compound; space group; case; measured; method; result
2H-MoTe₂; -; -; a = 3.519, c = 13.964 Å (2H, slightly Te-deficient, MoTe2-x with x 0.01 to 0.1), density = 7.7 g/cm³; r2SCAN+rVV10; "cell length a 3.546 angstrom; lattice parameter c 14.20 angstrom; calculated density 7.538 g/cm3; average nearest-neighbor distance 2.724 angstrom; minimum first-shell distance around Mo 2.724 angstrom; longest Mo–X distance (X = first-shell neighbor) 2.724 angstrom"
LuHAt₂; P6₃/mmc; at 1 GPa; -; HSE06+D3; "cell length a 3.957 angstrom; lattice parameter c 15.64 angstrom; calculated density 9.332 g/cm3; average nearest-neighbor distance 2.714 angstrom; minimum first-shell distance around H 2.285 angstrom; longest H–X distance (X = first-shell neighbor) 2.285 angstrom"